DFT results

ωB97X-D3(BJ) gives the bimolecular gas-phase exchange InH2Cl + SiH4 → InH3 + SiH3Cl a molar activation entropy from infinitely separated reactants along the singlet reaction path at 1 bar and 298 K of -132.2 J/(mol K) and a vibrational zero-point component of Δ‡H on the singlet PES referenced to the separated reactants of 6.2 kJ mol⁻¹.
ωB97X-D3(BJ) gives the oxidative addition reaction Rh(CH2CHCH2)(CO)2 + CH4 → RhH(CH2CHCH2)(CH3)(CO)2 in the gas phase a molar activation entropy from infinitely separated reactants along the singlet reaction path at 1 bar and 298 K of -132.4 J/(mol K) and a vibrational zero-point component of Δ‡H on the singlet PES referenced to the separated reactants of -1.8 kJ mol⁻¹.
ωB97X-D3(BJ) predicts that the gas-phase oxidative addition Ir(acac)(cod) + N2H4 → Ir(acac)(NH2)2(cod) (acac: acetylacetonate, cod: 1,5-cyclooctadiene) (remark: spin-contaminated) has a molar activation entropy from infinitely separated reactants along the singlet reaction path at 1 bar and 298 K of -174.0 J/(mol K) and a vibrational zero-point component of Δ‡H on the singlet PES referenced to the separated reactants of -3.6 kJ mol⁻¹.
ωB97X-D3(BJ) gives the gas-phase abstraction Rh(MeCp)(chd) + Br → Rh(cyclo[CH2CHCHCHCHCH])(MeCp) + HBr (chd: 1,3-cyclohexadiene) a ΔS‡(298 K, 1 bar) relative to separated reactants on the doublet surface of -123.1 J/(mol K) and a ZPVE term in the enthalpy barrier for the doublet channel with respect to infinitely separated reactants of -19.3 kJ mol⁻¹.
ωB97X-D3(BJ) predicts that the gas-phase protolysis Rh(EtCp)(CO)2 + HBr → RhBr(CO)2 + EtCpH (EtCpH: 1-ethylcyclopentadiene) has a molar activation entropy from infinitely separated reactants along the singlet reaction path at 1 bar and 298 K of -149.3 J/(mol K) and a vibrational zero-point component of Δ‡H on the singlet PES referenced to the separated reactants of -1.6 kJ mol⁻¹.
ωB97X-D3(BJ) predicts that the protonolysis reaction GeH2Cl2(g) + H2(g) → GeH3Cl(g) + HCl(g) has a molar activation entropy from infinitely separated reactants along the singlet reaction path at 1 bar and 298 K of -110.8 J/(mol K) and a vibrational zero-point component of Δ‡H on the singlet PES referenced to the separated reactants of 9.6 kJ mol⁻¹.
ωB97X-D3(BJ) gives the gas-phase protolysis Si(CH3)3(OH) + H2O → Si(CH3)2(OH)2 + CH4 a molar activation entropy from infinitely separated reactants along the singlet reaction path at 1 bar and 298 K of -167.9 J/(mol K) and a vibrational zero-point component of Δ‡H on the singlet PES referenced to the separated reactants of 3.0 kJ mol⁻¹.
ωB97X-D3(BJ) gives the protonolysis reaction BBr3(g) + CH3CH2OH(g) → BBr2OCH2CH3(g) + HBr(g) a molar activation entropy from infinitely separated reactants along the singlet reaction path at 1 bar and 298 K of -163.3 J/(mol K) and a vibrational zero-point component of Δ‡H on the singlet PES referenced to the separated reactants of -6.2 kJ mol⁻¹.
ωB97X-D3(BJ) gives the gas-phase reaction Hf(MeCp)2(CH3)2 + cyclo[NHSiH2NHSiH2] → Hf(NHSiH2NHSiH2(cyclo[C(CH3)CHCHCHCH]))(MeCp)(CH3)2 (second reactant: a molecular model of a silazane ring of two Si; surface modeled: silicon nitride) (remark: a structure keeps a stray imaginary mode) a molar activation entropy from infinitely separated reactants along the singlet reaction path at 1 bar and 298 K of -204.0 J/(mol K) and a vibrational zero-point component of Δ‡H on the singlet PES referenced to the separated reactants of 6.5 kJ mol⁻¹.
ωB97X-D3(BJ) gives the protonolysis reaction Ti(CH3)Cl3(g) + N2H4(g) → Ti(NH2NH)(CH3)Cl2(g) + HCl(g) a molar activation entropy from infinitely separated reactants along the singlet reaction path at 1 bar and 298 K of -166.1 J/(mol K) and a vibrational zero-point component of Δ‡H on the singlet PES referenced to the separated reactants of -7.6 kJ mol⁻¹.
ωB97X-D3(BJ) predicts that the protonolysis reaction WCl5(g) + CH3CH2OH(g) → W(CH3CH2O)Cl4(g) + HCl(g) has a ΔS‡(298 K, 1 bar) relative to separated reactants on the doublet surface of -167.0 J/(mol K) and a ZPVE term in the enthalpy barrier for the doublet channel with respect to infinitely separated reactants of -9.2 kJ mol⁻¹.
ωB97X-D3(BJ) gives the gas-phase abstraction Ru(cod)(CO)3 + CH3 → Ru(cyclo[CH2CH2CHCHCH2CHCHCH])(CO)3 + CH4 (cod: 1,5-cyclooctadiene) a ΔS‡(298 K, 1 bar) relative to separated reactants on the doublet surface of -133.2 J/(mol K) and a ZPVE term in the enthalpy barrier for the doublet channel with respect to infinitely separated reactants of -3.9 kJ mol⁻¹.